Simulation summary

Formula & Space group & System & Theory & Remark & Result \\
\hline
reorganized amorphous SiO2 surface with fluorine after HF adsorption to a coverage of 1.4 nm⁻² & - & removal of one surface atom as H2O(g), simulation cell with a 1.45 nm² cross-section parallel to the surface & RPBE//r2SCAN+rVV10 & not checked against measurements; a rebuilt layer, which a real surface needn't reach; an upper bound; one patch of a glass that a learned potential made & lowest removal energy found among the sites, with any ligands supplied by the surface 5.71 eV \\
interstitial O in amorphous In-Ga oxide (In:Ga = 3:1) & - & at a site where it rests at charge 0 as a peroxide ion, with O bonded to In at 2.23 Å, In at 2.24 Å, and O bonded to In at 2.07 Å, In at 2.17 Å, Fermi level at the conduction band minimum, against ½O2 & r2SCAN & a learned potential made the glass; not checked against measurements, and a related check on crystals missed; a single hole may be bound too weakly; one site in one model & E_form, charge state -1 0.63 eV \\
W(110)/a-SiO2/W(110) (+1.8 O/nm²) & - & Si atom (bonded to 2 O at 1.68 to 1.70 Å, 1 Si at 2.39 Å and 2 W at 2.52 to 2.74 Å; 2.0 Å into the amorphous SiO2 from the electrode's outer plane) in a stack & LAK ΔSCF on r2SCAN geometries & atoms' shifts narrowly missed their lab check; one small model of the interface; the stack has a lower, rebuilt form; the oxide's binding energies are probably too high & Si 2p BE (vs. E_F, calibrated to one measured line) 101.19 eV \\
Cl adatom on W(110) & - & - & r2SCAN+rVV10//rev-vdW-DF2 & the same calculation in rev-vdW-DF2 missed its lab check on binding energies & harmonic ΔG_ads at 200 °C, 10 Pa -3.42 eV; harmonic ΔG_ads at 300 °C, 10 Pa -3.21 eV; harmonic ΔG_ads at 400 °C, 10 Pa -3.00 eV \\
gas-phase reaction Rh(Me-amd)(CO)2 + H2 → RhH(CO)2 + HMe-amd & - & Me-amd: N,N'-dimethylacetamidinato & ωB97M-V//PBE0-D3(BJ) & not checked against measurements; the saddle lies below the separated products; a lower saddle may have been missed; oxidative addition wasn't searched & one-step barrier height in enthalpy at 298 K with respect to the free reactants 75.4 kJ mol⁻¹; G_TS − ΣG(separated reactants) at 298 K and 1 bar, one step 113 kJ mol⁻¹; G_TS − ΣG(separated reactants) at 500 K and 1 bar, one step 138 kJ mol⁻¹; G_TS − ΣG(separated reactants) at 700 K and 1 bar, one step 164 kJ mol⁻¹ \\
PbZrO3 & Pbam & Sn atom occupying a Pb lattice site (Sn_Pb), 4g Wyckoff position, first coordination shell of 4 oxygen atoms at an average distance of 2.50 Å & r2SCAN with HSE06 band edges & a charge may not be stable; the carriers may be the host's own; the host's gap is unsure; the carriers probably lie mostly on the host's atoms & ε(0/-2) − E_v 3.72 eV; E_c − ε(0/-2) 0.13 eV \\
Ti2Ag & I4/mmm & structure optimized with r2SCAN & HSE06 + Boltzmann transport with a constant mean free path & the same calculation in r2SCAN missed its lab check & ordinary Hall coefficient for B ∥ a and ω_cτ ≪ 1 at 295 K (R_H < 0 for electrons) 1.06 ×10⁻¹⁰ m³/C; weak-field ordinary Hall constant at 295 K for a c-axis field (positive if hole-like) 2.23 ×10⁻¹⁰ m³/C; orientation-averaged normal Hall coefficient at 295 K (low field, negative for n-type conduction) 1.45 ×10⁻¹⁰ m³/C \\
amorphous InZnO_x (In/Zn = 1/1) & - & O atom (bonded to 2 In and 2 Zn; 3.98 Å from the defect) at interstitial H (charge -1; as H on metal; nearest metals In at 2.0 Å, In at 2.0 Å, Zn at 2.8 Å, In at 2.9 Å and In at 3.8 Å) & r2SCAN & not checked against measurements; a learned potential made the glass; usually not the lowest form at this charge; without the cell's charged background, about 0.2 eV higher per unit of positive charge; with the core hole its sign may differ & initial-state O 1s core-level binding energy shift relative to the O average in the defect-free film -0.02 eV; initial-state O 1s core-level shift (CLS) from the same atom's binding energy in the pristine structure -0.30 eV \\